Calculated properties

compound, space group, functional, result
Mg2Ni5B2As, P4/mbm, r²SCAN, Vzz(Mg) 1.47 ×10²¹ V/m²; EFG asymmetry parameter η at the Mg site 0.11; magnitude of e²qQ/h at the Mg site 7.06 MHz; highest Mg NQR frequency 2.11 MHz; Vzz(B) -0.52 ×10²¹ V/m²; EFG asymmetry parameter η at the B site 0.43
HfFeP, P-62m, r²SCAN, Vzz(Hf) 7.68 ×10²¹ V/m²; EFG asymmetry parameter η at the Hf site 0.67; magnitude of e²qQ/h at the Hf site 626 MHz; highest Hf NQR frequency 128 MHz; Vzz(Fe) -1.68 ×10²¹ V/m²; EFG asymmetry parameter η at the Fe site 0.45
HgMnAl4Se8, P-4, r²SCAN+rVV10, Vzz(Mn) 1.76 ×10²¹ V/m²; EFG asymmetry parameter η at the Mn site 0.00; magnitude of e²qQ/h at the Mn site 14.0 MHz; highest Mn NQR frequency 4.21 MHz
CsRb2Au3P2, R-3m, r²SCAN+rVV10, Vzz(Cs) -8.71 ×10²¹ V/m²; EFG asymmetry parameter η at the Cs site 0.00; magnitude of e²qQ/h at the Cs site 0.722 MHz; highest Cs NQR frequency 0.155 MHz; Vzz(Rb) 0.67 ×10²¹ V/m²; EFG asymmetry parameter η at the Rb site 0.00